DFT results

| crystal | symmetry | system | theory | remark | volume per atom [A^3/atom] |
|---|---|---|---|---|---|
| ordered Mg₀.₆Zn₀.₄S₀.₆Se₀.₄ | Cm, No. 8 | - | r2SCAN | - | 22.7 |
| PtPd₂MnO₆ | Cmmm, No. 65 | - | PBEsol | - | 11.0 |
| Ba3LaC4 | I4/mmm | - | MACE-MPA-0 (machine-learned potential) | doubtful: it relaxed to a cell whose proportions differ from the given one's by over 8% | 25.2 |
| Pd4Au | Immm | +1% biaxial strain in the (010) plane | PET-OMAD-S (machine-learned potential) | - | 15.0 |